Simulation summary

crystal & system & functional & remark & result \\
\hline
the aqueous cleavage of the Si-C bond of Si(OH)F2-CH2SiH3 (a cluster model of SiC or SiCO) by HF2⁻ & 3 further explicit waters, etchant at 1 mol/L, associative path & ωB97M-V/C-PCM//B3LYP-D4 & this method missed its lab check; the change with temperature is unreliable; B3LYP-D4 and ωB97M-V disagree, so the saddle may be misplaced & log10 of the reaction rate per bond in 1/s from the Eyring equation at 80 °C with 1 M etchant -5.4 \\
the aqueous cleavage of the Si-O bond of SiF2-O in the ring SiF2O(SiH2O) (a cluster model of strained SiO2) by HF2⁻ & 3 further explicit waters, etchant at 1 mol/L, associative path & ωB97M-V/C-PCM//B3LYP-D4 & this method missed its lab check; the change with temperature is unreliable & log10 of the reaction rate per bond in 1/s from the Eyring equation at 80 °C with 1 M etchant 6.3 \\
aqueous oxidation of the Si-H bond of Si(SiH3)3-H (a cluster model of silicon) by H2O2 with H3O⁺ & 3 extra waters included explicitly, relative to the preassociated etchant at 1 M, single-step oxidation path & r2SCAN-D4/SMD//B3LYP-D4 & this method missed its lab check; the change with temperature is unreliable & common logarithm of the transition-state theory (TST) rate per bond per second with 1 molar pre-associated etchant at 80 °C -0.9 \\
acid hydrolysis of the Si–N bond in the silicon nitride cluster model Si(OH)$_3$-NH$_2$ by H$_3$O⁺ in aqueous solution & 2 additional explicit water molecules, 1 M etchant, associative mechanism & ωB97M-V/C-PCM//B3LYP-D4 & this method missed its lab check; the change with temperature is unreliable; ωB97M-V's Si-N barriers are far below those from measured etch rates & log10 of the reaction rate per bond in 1/s from the Eyring equation at 80 °C with 1 M etchant 7.6; log10 of the reaction rate per bond in 1/s from the Eyring equation at 160 °C with 1 M etchant 8.7 \\
Si–N bond cleavage in Si(OH)$_3$-NHSi(CH$_3$)$_3$ (a cluster model of SiCN) by HF$_2$⁻ in aqueous solution & 3 additional explicit water molecules, 1 M etchant, associative mechanism & LC-ωPBE-D3(BJ)/SMD//B3LYP-D4 & this method missed its lab check; the change with temperature is unreliable; ωB97M-V's Si-N barriers are far below those from measured etch rates & log10 of the reaction rate per bond in 1/s from the Eyring equation at 80 °C with 1 M etchant 4.0 \\
aqueous cleavage of the Si-O bond of Si(OSi(OH)3)F2-OSi(OH)3 (a cluster model of SiO2) by H3PO4 & 3 additional explicit water molecules, 1 M etchant, associative mechanism & r2SCAN-D4/SMD//B3LYP-D4 & this method missed its lab check; the change with temperature is unreliable & log10 of the reaction rate per bond in 1/s from the Eyring equation at 80 °C with 1 M etchant 5.7; log10 of the reaction rate per bond in 1/s from the Eyring equation at 160 °C with 1 M etchant 4.9 \\
the aqueous cleavage of the Si-N bond of SiF3-NHSiH3 (a cluster model of silicon nitride) by F⁻ with NH4⁺ & 3 further explicit waters, etchant at 1 mol/L, its parts already together, associative path & ωB97M-V/C-PCM//B3LYP-D4 & this method missed its lab check; the change with temperature is unreliable; ωB97M-V's Si-N barriers are far below those from measured etch rates & common logarithm of the transition-state theory (TST) rate per bond per second with 1 molar pre-associated etchant at 80 °C 7.4 \\
the aqueous cleavage of the B-O bond of B(OH)F-OSi(OH)3 (a cluster model of borosilicate glass) by OH⁻ & 3 further explicit waters, etchant at 1 mol/L, associative path & PBE0-D3(BJ)/SMD//B3LYP-D4 & this method missed its lab check; the change with temperature is unreliable & log10 of the reaction rate per bond in 1/s from the Eyring equation at 80 °C with 1 M etchant 3.3 \\
cleavage of the In–O bond by aqueous F⁻ in the InF$_2$(H$_2$O)-OIn(OH)$_2$(H$_2$O) cluster model of In$_2$O$_3$ & 3 additional explicit waters, etchant concentration 1 mol/L, via initial coordination of the entering group to the metal & LC-ωPBE-D3(BJ)/SMD//B3LYP-D4 & this method missed its lab check; the change with temperature is unreliable; the metal has fewer neighbors than in many solids, so may react far more easily than its film; the metal may hold too few waters; ωB97M-V's barriers on metals are below measured ones; forms with a further bridge, which can be much lower, were left out & log10 of the reaction rate per bond in 1/s from the Eyring equation at 80 °C with 1 M etchant 5.1 \\
hydrolysis of the Si-Si bond in Si(OH)$_3$-SiH$_3$ (a cluster model of silicon) in aqueous solution & model with 4 extra explicit waters, reacting associatively in pure water & DLPNO-CCSD(T)/CBS//B3LYP-D4 plus ωB97M-V/SMD solvation & this method missed its lab check; the change with temperature is unreliable & lg(k/s⁻¹) per bond from Eyring theory in pure H2O at 80 °C -4.4; lg(k/s⁻¹) per bond from Eyring theory in pure H2O at 160 °C -2.9 \\
aqueous cleavage of the Si-N bond of SiF-NH at a corner of the cage Si4(NH)6, whose other corners bear H (a cluster model of silicon nitride) by water & model with 3 extra explicit waters, reacting associatively in pure water & r2SCAN-D4/SMD//B3LYP-D4 & this method missed its lab check; the change with temperature is unreliable; ωB97M-V's Si-N barriers are far below those from measured etch rates & lg(k/s⁻¹) per bond from Eyring theory in pure H2O at 80 °C 2.3; lg(k/s⁻¹) per bond from Eyring theory in pure H2O at 160 °C 2.5 \\
aqueous oxidation of the Ge-Ge bond of GeH(GeH3)(SiH3)-GeH3 (a cluster model of SiGe) by HO2⁻ & oxidation in a single elementary step, 1 molar etchant, 3 more waters included explicitly & LC-ωPBE-D3(BJ)/SMD//B3LYP-D4 & this method missed its lab check; the change with temperature is unreliable; ωB97M-V's barriers for Ge and SiGe are far above those from measured etch rates & log10 of the reaction rate per bond in 1/s from the Eyring equation at 80 °C with 1 M etchant -11.1 \\
In–O bond cleavage in the indium silicate cluster model [In(OH)$_3$–OSi(OH)$_3$]⁻ by aqueous H$_3$PO$_4$ & 3 additional explicit waters, etchant concentration 1 mol/L, via initial coordination of the entering group to the metal & LC-ωPBE-D3(BJ)/SMD//B3LYP-D4 & this method missed its lab check; the change with temperature is unreliable; the metal has fewer neighbors than in many solids, so may react far more easily than its film; the metal may hold too few waters; ωB97M-V's barriers on metals are below measured ones; forms with a further bridge, which can be much lower, were left out & log10 of the reaction rate per bond in 1/s from the Eyring equation at 80 °C with 1 M etchant 7.4; log10 of the reaction rate per bond in 1/s from the Eyring equation at 160 °C with 1 M etchant 8.3 \\
the aqueous cleavage of the In-P bond of In(OH)2(H2O)-PH2 (a cluster model of InP) by water & 1 further explicit water, in pure water, hydrolysis & DLPNO-CCSD(T)/CBS//B3LYP-D4 plus ωB97M-V/SMD solvation & this method missed its lab check; the change with temperature is unreliable; the metal has fewer neighbors than in many solids, so may react far more easily than its film; the metal may hold too few waters; ωB97M-V's barriers on metals are below measured ones & lg(k/s⁻¹) per bond from Eyring theory in pure H2O at 80 °C -3.8; lg(k/s⁻¹) per bond from Eyring theory in pure H2O at 160 °C -2.1 \\
aqueous cleavage of the Si-H bond of SiH(SiH3)2-H (a cluster model of silicon) by OH⁻ with N(CH3)4⁺ & explicit solvation by 3 extra waters, 1 molar etchant in preassociated form, associative channel & ωB97M-V/C-PCM//B3LYP-D4 & this method missed its lab check; the change with temperature is unreliable; rough, as its top isn't a saddle & common logarithm of the transition-state theory (TST) rate per bond per second with 1 molar pre-associated etchant at 80 °C 2.8 \\
oxidation of the Si–Si bond in the silicon cluster model Si(SiH$_3$)F$_2$-SiH$_3$ by ClO⁻ in aqueous solution & with 3 extra water molecules treated explicitly, 1 mol L⁻¹ etchant, oxidation via a multistep mechanism & PBE0-D3(BJ)/SMD//B3LYP-D4 & this method missed its lab check; the change with temperature is unreliable; rough, as its top isn't a saddle & log10 of the reaction rate per bond in 1/s from the Eyring equation at 80 °C with 1 M etchant 5.4 \\